DFT results

r2SCAN run on triclinic V₇NbLa₈O₃₂ [#1], (1̄11) slab finished: surface energy per unit area = 0.56 J/m^2
r2SCAN run on orthorhombic Ga₄Y₂La [#71], (112) slab finished: surface energy per unit area = 1.10 J/m^2
r2SCAN+U run on rhombohedral ZrMnO₃ [#161], (022̄1) slab finished: surface energy per unit area = 1.59 J/m^2
r2SCAN run on tetragonal ZnPd₆Ta [#123], (112) slab finished: surface energy per unit area = 1.75 J/m^2
r2SCAN run on Ag2BeGeSe4 [I-4], (103) surface finished: surface energy per unit area = 0.44 J/m^2
r2SCAN run on orthorhombic AgCu₂Pd₂Y [#44], (110) slab finished: surface energy per unit area = 1.52 J/m^2
r2SCAN run on monoclinic Mn₂Ba₂As₂O [#12], (001) slab finished: surface energy per unit area = 0.48 J/m^2
r2SCAN+rVV10 run on orthorhombic Ga₉Pd₂Sr₃ [#71], (011) slab (remark: perhaps lowered by a distortion) finished: surface energy per unit area = 0.96 J/m^2
r2SCAN run on tetragonal NiTa₄B [#124], (001) slab, treated as non-magnetic finished: surface energy per unit area = 3.00 J/m^2
RPBE run on CoNi3Ge8 [Pm-3m], (111) surface, no spin finished: surface energy per unit area = 0.57 J/m^2
r2SCAN run on LiScTe2 [P-3m1], (10-13) surface finished: surface energy per unit area = 0.38 J/m^2
r2SCAN+rVV10 run on orthorhombic KGe₃Te₄ [#65], (120) slab (remark: perhaps lowered by a distortion) finished: surface energy per unit area = 0.18 J/m^2
r2SCAN run on tetragonal NbAcO₄ [#88], (114) slab finished: surface energy per unit area = 0.93 J/m^2
r2SCAN+rVV10 run on monoclinic antimony pentafluoride (SbF₅) [#15], (510) slab finished: surface energy per unit area = 0.16 J/m^2
r2SCAN run on triclinic Sc₆La₁₇BaO₃₆ [#1], (1̄11) slab finished: surface energy per unit area = 0.95 J/m^2
r2SCAN run on tetragonal Nb₃B₂ [#127], (111) slab finished: surface energy per unit area = 3.17 J/m^2